| Formula | Symmetry | System | Theory | Result | lab value |
|---|---|---|---|---|---|
| zinc-blende BP | - | biaxial ε∥ = +1.2%, (001) plane | DFT (LDA) | hole mass (harmonic mean over directions) 0.274 m_e | - |
| CaCN2 | R-3m | ε = +4.5% along [0001], all other strain components zero | DFT-r2SCAN | theoretical smallest direct gap 4.460 eV | - |
| AlNbCO | P3m1 | - | MACE-MPA-0 (machine-learned potential) | formation energy -0.95 eV per atom | - |
| delafossite AgInO2 | - | - | HSE06@PBE | theoretical band gap 1.56 eV | band gap 1.9 eV (α, delafossite) |